r²SCAN run on InMnCu2S4 (I-42m), at a temperature of 300 K (remark: metallic, and in good metals electrons carry most of the heat; the lattice part leaves out scattering by electrons, so may be too high) finished: lattice thermal conductivity along the a axis = 12 W/(m·K), lattice thermal conductivity along [010] = 12 W/(m·K), κ_L along c = 10 W/(m·K)
r²SCAN run on Sn3Zn2O8 (C2/m), at a temperature of 300 K finished: lattice thermal conductivity along the a axis = 12 W/(m·K), lattice thermal conductivity along [010] = 22 W/(m·K), κ_L along c = 24 W/(m·K)
r²SCAN run on Ca3Li4Si2N6 (C2/m), at a temperature of 300 K finished: lattice thermal conductivity along the a axis = 4.6 W/(m·K), lattice thermal conductivity along [010] = 3.8 W/(m·K), κ_L along c = 4.6 W/(m·K)
r²SCAN+rVV10 run on FrCmCl4 (P-1), at a temperature of 300 K finished: κ_ph = 0.59 W/(m·K), isotopically pure lattice thermal conductivity = 0.60 W/(m·K), lattice thermal conductivity κ_L for 100 nm grains = 0.49 W/(m·K), thermal diffusivity α (lattice only) = 0.47 mm²/s, heat capacity at constant volume (C_v) = 1.27 MJ/(m³ K), heat-capacity-weighted anharmonic linewidth-to-frequency ratio in percent = 5.7